compound; theory; remark; result
the reaction CCHCHO* → CCHCO* + H* on Ru(0001); harmonic transition-state theory on optB88-vdW//rev-vdW-DF2; the same calculation in rev-vdW-DF2 missed its lab check on barriers; "log10 of the forward rate constant in s⁻¹ (200 °C) 9.0; log10 of the forward rate constant in s⁻¹ (300 °C) 9.6; log10 of the forward rate constant in s⁻¹ (400 °C) 10.1; log10 of the backward rate constant in s⁻¹ (300 °C, per site at unit coverages) 8.3"
reaction Mo(CH2CHCH2)Cp(CO)2* + H* → Mo(CH2CHCH2)(CO)2* + CpH* on Mo(321); harmonic transition-state theory on rev-vdW-DF2; "this method missed its lab check on barriers; the barrier may be far too high, as the path may not begin at the reactant's lowest pose; only an estimate, as no saddle converged"; "log10 of the forward rate constant in s⁻¹ (200 °C, per site at unit coverages) -19.4; log10 of the forward rate constant in s⁻¹ (300 °C, per site at unit coverages) -13.4; log10 of the forward rate constant in s⁻¹ (400 °C, per site at unit coverages) -9.3; log10 of the backward rate constant in s⁻¹ (300 °C, per site at unit coverages) -16.4"